PET-OMAD-S (machine-learned potential) gives LaTaN2O (Fmmm) (+1% biaxial strain in the (100) plane) a volume of 13 Å³ per atom.
PBEsol gives intermetallic NaLi2LaBi2 (P-3m1) a lowest optical phonon at the zone centre (negative if imaginary) of 66.57 cm⁻¹.
mBJ gives Nb2SbO7F (Cmmm) (+3% biaxial strain in the (001) plane, other dimensions held) (remark: doubtful) a hole mass (harmonic mean over directions) of 3.064 m_e.
PET-MAD-S 1.6 (machine-learned potential) gives intermetallic YScGa6 (P4/mmm) a lowest optical phonon at the zone centre (negative if imaginary) of 71.22 cm⁻¹.
MACE-MPA-0 (machine-learned potential) predicts that CdZr3S (cadmium zirconium sulfide) (Cmcm) has a volume of 21 Å³ per atom.
GLLB-SC predicts that CdBH5 (C2/c) ((001) in-plane biaxial strain of -1%) has a mean electron effective mass of 0.65 electron masses.
vdW-DF3-opt2 predicts that PbBi2Te2Se2 (P2/m) has a computed smallest direct gap of 0.353 eV.
HSE06 gives SnGeSSe (Pm) (+0.75% shear, axes [100] and [001]) a mean electron effective mass of 0.29 electron masses.
MACE-MPA-0 (machine-learned potential) predicts that VW3N5 (Cm) (remark: doubtful: it relaxed to a cell whose proportions differ from the given one's by over 8%) has a lowest optical phonon at the zone centre (negative if imaginary) of 68.75 cm⁻¹.
PBEsol+DMFT predicts that Hf2FeN (P63/mmc) has a largest lasting moment of a d shell in the paramagnet of 0.576 μB, a largest instantaneous moment of a d shell of 1.814 μB and a mass enhancement of the quasiparticles of 1.781.
PET-OMAD-S (machine-learned potential) gives MgHgCdTe3 (P3m1) a shear modulus (Hill average) of 10.33 GPa, a Young's modulus (Hill average) of 28.42 GPa, an elastic constant C11 of 54.16 GPa, an elastic constant C12 of 33.88 GPa, an elastic constant C13 of 27.07 GPa and an elastic constant C33 of 58.92 GPa.
PBEsol+SOC predicts that intermetallic Co2IrNi3Ga2 (P-4m2) has a net magnetic moment of 0.5 μB per atom.